| Compound | Symmetry | Functional | Result |
|---|---|---|---|
| K₂Mn₃S₄ | P2/c, No. 13 | r2SCAN | linear pressure coefficient of E_g -64.5 meV/GPa; calculated band-gap deformation potential dE_g/d ln V 1.89 eV; calculated dE_g^dir/d ln V 2.33 eV; d(log moment)/d(log volume) 0.20; bulk modulus (K) 29.3 GPa |
| NiTeSe₄ | C2/m, No. 12 | r2SCAN + spin-orbit coupling | MCA constant 0.35 MJ/m³; MAE 0.30 meV per magnetic atom |
| K₄CePu₃O₁₂ | C2/m, No. 12 | r2SCAN+U | E_f -2.78 eV per atom |
| YAg₂Al₂ | I4/mmm, No. 139 | r2SCAN | EFG tensor eigenvalue V_zz for Y 2.67 ×10²¹ V/m²; η of the EFG at Y 0.00; EFG tensor eigenvalue V_zz for Ag -1.12 ×10²¹ V/m²; η of the EFG at Ag 0.00; EFG tensor eigenvalue V_zz for Al 0.26 ×10²¹ V/m²; η of the EFG at Al 0.00 |